Computed values

crystal, case, method, remark, result
amorphous InGaZnO4 of low density (4.75 g/cm³), "In atom (neighbours O at 2.09, 2.10, 2.14, 2.21 and 2.22 Å; nearest metal Ga at 2.99 Å; 3.76 Å from the defect) at an O vacancy with one H 3.1 Å away (charge 0; as H on metal; the missing O was bonded to 1 In, 1 Ga and 1 Zn; the metals nearest to the vacant site are In at 1.7 Å, Zn at 2.2 Å, Zn at 3.2 Å, In at 3.4 Å and Ga at 3.4 Å)", LAK on r2SCAN geometries, a learned potential made the glass; this form is never the stable one in HSE06, net s spin on the atom (in its PAW sphere) 0.004 electrons; net p spin on the atom (in its PAW sphere) 0.002 electrons; net d spin on the atom (in its PAW sphere) 0.000 electrons
a-GaZnO (Ga:Zn = 5:1), "H atom (no metal; nearest O at 2.31 and 2.46 Å) with the most spin in its sphere at an O vacancy with two H 3.8 and 4.0 Å away (charge +1; as unbonded H and H on metal; the missing O was bonded to 3 Ga; the metals nearest to the vacant site are Ga at 1.7 Å, Ga at 2.1 Å, Ga at 2.5 Å, Ga at 3.0 Å and Ga at 3.4 Å)", r2SCAN, a learned potential made the glass; this form is never the stable one in HSE06, net s spin on the atom (in its PAW sphere) 0.334 electrons